Computed values

α-quartz SiO2 (P3221), tin-for-silicon substitution neighboring a missing oxygen atom (Sn_Si–v_O), energetically preferred configuration in each charge state | hybrid DFT (HSE06) (remark: the supercell may bias an open shell's anisotropy; not checked against measurements) | change in defect formation energy at -1.5% volumetric strain under hydrostatic deformation, charge state -1, Fermi level at the VBM: 34 meV | change in defect formation energy at +1.5% volumetric strain under hydrostatic deformation, charge state -1, Fermi level at the VBM: -35 meV | strain-induced shift in formation energy under -2% in-plane biaxial strain on (001), q = -1, E_F = E_VBM: 79 meV | strain-induced shift in formation energy under +2% in-plane biaxial strain on (001), q = -1, E_F = E_VBM: -95 meV | change in defect formation energy at -1% strain under uniaxial stress along [100] for charge state -1, most favorable orientation, Fermi level at the VBM: 3 meV | change in defect formation energy at +1% strain under uniaxial stress along [100] for charge state -1, most favorable orientation, Fermi level at the VBM: -62 meV
Ge(001)-(2×1) with no spectator adsorbates around the reaction site, reaction GeH2* → GeH* + H* (decomposition of an adsorbed fragment; the group's H moves to a surface Ge atom that is bonded to its site) bridging neighbouring atoms of two dimers in one row (Ge and Ge), 2.56 nm² supercell | RPBE//r2SCAN+rVV10 (remark: not checked against measurements; the surface rearranged as it relaxed) | reaction energy to the product at the most stable site found: -0.53 eV